DFT results

Compound & Space group & System & Theory & Remark & Specific surface energy [J/m^2] \\
\hline
In$_{2}$AlAs$_{3}$(100) slab & No. 119 & 10.5 Å film & optB88-vdW & doubtful: it includes the strain energy of another functional's geometry & 0.71 \\